Computed values

* NaRh6Si3B [P-6m2]: r2SCAN meta-GGA density 8.19 g/cc, cohesive energy of the solid 5.47 eV atom⁻¹, density of states at the Fermi level 0.44 per eV per atom
* lithium rhenium iodide Li$_{2}$ReI$_{6}$ [P$\bar{6}$2m]: r2SCAN+rVV10 density 5.43 g/cc, cohesive energy of the solid 2.79 eV atom⁻¹
* Ba$_{2}$Cr(BO$_{3}$)$_{2}$ [C2/m]: r2SCAN+U+rVV10 density 5.06 g/cc
* potassium nickel telluride K$_{2}$Ni$_{3}$Te$_{4}$ [R$\bar{3}$m]: DFT (PBE) density 4.62 g/cc, energy relative to competing phases 31 meV/atom, cohesive energy of the solid 3.29 eV atom⁻¹
* rubidium osmium arsenide Rb$_{2}$OsAs$_{2}$ [Ibam]: r2SCAN meta-GGA density 5.32 g/cc, energy relative to competing phases 136 meV/atom, cohesive energy of the solid 3.39 eV atom⁻¹, density of states at the Fermi level 0.68 per eV per atom
* UNBr [P4/nmm]: r2SCAN+rVV10 density 9.21 g/cc, energy relative to competing phases -108 meV/atom, cohesive energy of the solid 5.93 eV atom⁻¹
* IrXeF$_{7}$ [P1]: r2SCAN+D4 density 4.92 g/cc, energy relative to competing phases 83 meV/atom
* NaMoOCl$_{5}$ [P1]: r2SCAN+rVV10 density 2.66 g/cc, energy relative to competing phases 69 meV/atom, cohesive energy of the solid 3.52 eV atom⁻¹